Simulation summary

At the r2SCAN level, S substituting for Cl in Fr2ScAgCl6 (I4/mmm) (1 in 18) shows a total spin magnetic moment of the cell of 1 μ_B and a largest local spin magnetic moment μ_spin of 0.625 μ_B.

At the r2SCAN+D3(BJ) level, Ga on the Si site (site 3 of 4) in monoclinic SiO2 (P2_1/c) (1 in every 16 substituted) shows a total spin magnetic moment of the cell of 1 μ_B and a largest local spin magnetic moment μ_spin of 0.360 μ_B.

According to r2SCAN, Se on the N site (site 2 of 2) in β-NaFeO2-type MgSiN2 (12.5% Se substitution) has a total spin magnetic moment of the cell of 1 μ_B and a largest local spin magnetic moment μ_spin of 0.079 μ_B.

According to TASK, a neutral Cu interstitial in AuAgF6 (P312) (24-atom cell) has a total spin magnetic moment of the cell of 1 μ_B and a largest local spin magnetic moment μ_spin of 0.626 μ_B.

According to r2SCAN, Co on the Sn site in orthorhombic SnS (Pnma) (1 in every 16 substituted) has a total spin magnetic moment of the cell of 3 μ_B and a largest local spin magnetic moment μ_spin of 2.355 μ_B.

At the PBE0 level, S substituting for As (next to 1 Al and 3 Ga) in GaAl5As3Sb3 (P3m1) (1 in 12) (remark: doubtful: the k-mesh, or the interpolation on it, may be too coarse) shows a total spin magnetic moment of the cell of 0.000 μ_B and a largest local spin magnetic moment μ_spin of 0.037 μ_B.

At the PBEsol level, neutral F at an interstitial site in triclinic H2CuSeO5 (P-1) (periodic cell with 36 atoms) (remark: doubtful) shows a total spin magnetic moment of the cell of 3 μ_B.

According to LDA, Ag on the Ga site in wolframite-type GaTaO4 (P2/c) (1 in every 4 substituted) (remark: doubtful: the moment doesn't fit the electron count, so bands are partly filled on this k-mesh) has a total spin magnetic moment of the cell of 1.743 μ_B and a largest local spin magnetic moment μ_spin of 0.643 μ_B.

According to PBEsol, neutral H at an interstitial site in monoclinic BaMnAs2O8 (C2/m) (periodic cell with 36 atoms) (remark: not the ground state) has a total spin magnetic moment of the cell of 8 μ_B and a largest local spin magnetic moment μ_spin of 2.267 μ_B.

According to PBEsol0, As on the S site (next to 2 Hg and 2 Zn) in tetragonal ordered Cd0.4Hg0.4Zn0.2S (I-4m2) (20% As substitution) (remark: doubtful) has a total spin magnetic moment of the cell of 0.333 μ_B and a largest local spin magnetic moment μ_spin of 0.182 μ_B.

According to r2SCAN+rVV10, neutral F at an interstitial site in monoclinic BaTi2AlO6 (Cm) (periodic cell with 30 atoms) has a total spin magnetic moment of the cell of 2 μ_B and a largest local spin magnetic moment μ_spin of 0.659 μ_B.

At the PBEsol level, Cr substituting for Si in β-Y2Si2O7 (C2/m) (16.7% Cr) shows a total spin magnetic moment of the cell of 2 μ_B and a largest local spin magnetic moment μ_spin of 1.521 μ_B.

At the r2SCAN level, a neutral O vacancy (site 1 of 3) in YCrO4F (C2/m) (28-atom cell) shows a total spin magnetic moment of the cell of 2 μ_B and a largest local spin magnetic moment μ_spin of 1.434 μ_B.

According to PBEsol, a neutral Cs vacancy (6-fold site) in Cs3CoH6 (Fm-3m) (30-atom cell) (remark: doubtful: two programs disagree under PBEsol) has a total spin magnetic moment of the cell of 1 μ_B.

According to r2SCAN, a neutral vacancy on the Y sublattice (next to 6 S) in trigonal ordered CsYS1.5Te0.5 (P3m1) (periodic cell with 32 atoms) (remark: doubtful: the moment doesn't fit the electron count, so bands are partly filled on this k-mesh) has a total spin magnetic moment of the cell of 1.872 μ_B and a largest local spin magnetic moment μ_spin of 0.486 μ_B.

According to SCAN+rVV10, Ti on the Sc site in tetragonal ScGeTaO6 (P4_2nm) (1 in every 4 substituted) has a total spin magnetic moment of the cell of 0.999 μ_B and a largest local spin magnetic moment μ_spin of 0.659 μ_B.

According to PBEsol, Na on the Ca site in cubic SrCaGe (F-43m) (1 in every 8 substituted) (remark: doubtful: the moment doesn't fit the electron count, so bands are partly filled on this k-mesh) has a total spin magnetic moment of the cell of 0.797 μ_B and a largest local spin magnetic moment μ_spin of 0.026 μ_B.

According to r2SCAN+D3(BJ), Ge substituting for Ga (site 1 of 4) in Ga4Al3As6Sb (R3m) (1 in 12) (remark: doubtful) has a total spin magnetic moment of the cell of 0.237 μ_B and a largest local spin magnetic moment μ_spin of 0.035 μ_B.

At the r2SCAN level, In substituting for Si in ilmenite-type ZnSiO3 (R-3) (1 in 8) shows a total spin magnetic moment of the cell of 1 μ_B and a largest local spin magnetic moment μ_spin of 0.101 μ_B.

According to r2SCAN, a neutral vacancy on the In sublattice (site 2 of 6) in triclinic ordered In0.75Al0.25P0.625As0.375 (P1) (periodic cell with 32 atoms) (remark: doubtful: the moment doesn't fit the electron count, so bands are partly filled on this k-mesh) has a total spin magnetic moment of the cell of 1.582 μ_B and a largest local spin magnetic moment μ_spin of 0.382 μ_B.

At the MS-B86bl level, Bi on the Te site (site 4 of 4) in trigonal ordered Hg0.125Zn0.875S0.5Te0.5 (P3m1) (1 in every 12 substituted) (remark: doubtful) shows a total spin magnetic moment of the cell of 0.231 μ_B and a largest local spin magnetic moment μ_spin of 0.048 μ_B.

According to rVV10, Sb on the Se site (next to 3 Zr) in trigonal ZrSn3S6Se2 (P3m1) (1 in every 6 substituted) (remark: doubtful: the moment doesn't fit the electron count, so bands are partly filled on this k-mesh) has a total spin magnetic moment of the cell of 0.750 μ_B and a largest local spin magnetic moment μ_spin of 0.213 μ_B.

According to rVV10, a neutral vacancy on the W sublattice (site 3 of 3) in hexagonal ordered WSe1.5Te0.5 (P-6m2) (periodic cell with 36 atoms) (remark: doubtful) has a total spin magnetic moment of the cell of 0.343 μ_B and a largest local spin magnetic moment μ_spin of 0.064 μ_B.

At the rVV10 level, Fe substituting for Bi (site 4 of 4) in Bi8Te3 (C2/m) (1 in 24) shows a total spin magnetic moment of the cell of 3.057 μ_B and a largest local spin magnetic moment μ_spin of 2.680 μ_B.

At the r2SCAN level, Nb substituting for W (next to 6 Se) in W3MoSe3Te5 (P3m1) (1 in 9) (remark: doubtful) shows a total spin magnetic moment of the cell of 0.132 μ_B and a largest local spin magnetic moment μ_spin of 0.035 μ_B.

According to mBEEF, Nb substituting for Ag in chalcopyrite AgInS2 (I-42d) (1 in 8) (remark: doubtful: the moment doesn't fit the electron count, so bands are partly filled on this k-mesh) has a total spin magnetic moment of the cell of 0.820 μ_B and a largest local spin magnetic moment μ_spin of 0.903 μ_B.

According to vdW-DF-cx, Ru on the vanadium site in gurimite (Ba3V2O8) (1 in every 8 substituted) has a total spin magnetic moment of the cell of 1 μ_B and a largest local spin magnetic moment μ_spin of 0.558 μ_B.

At the r2SCAN level, N on the O site (site 4 of 4) in orthorhombic BaPbHf2O6 (Pmm2) (4.17% N substitution) shows a total spin magnetic moment of the cell of 1 μ_B and a largest local spin magnetic moment μ_spin of 0.512 μ_B.

At the r2SCAN level, Sn substituting for P in LaPO4 (P6222) (1 in 6) shows a total spin magnetic moment of the cell of 1 μ_B and a largest local spin magnetic moment μ_spin of 0.103 μ_B.

According to HISS, a neutral Te-on-Cr antisite defect (next to 2 Se and 4 Te) in monoclinic Cr5Te6Se2 (C2/m) (periodic cell with 26 atoms) has a total spin magnetic moment of the cell of 26.17 μ_B and a largest local spin magnetic moment μ_spin of 3.499 μ_B.

At the r2SCAN level, V substituting for Cr (site 1 of 3) in TlCr5Se8 (P-1) (1 in 10) shows a total spin magnetic moment of the cell of 29 μ_B and a largest local spin magnetic moment μ_spin of 3.079 μ_B.

According to r2SCAN+D4, N substituting for S (6-fold site) in SrCuInS3 (Cmcm) (1 in 18) has a total spin magnetic moment of the cell of 1 μ_B and a largest local spin magnetic moment μ_spin of 0.143 μ_B.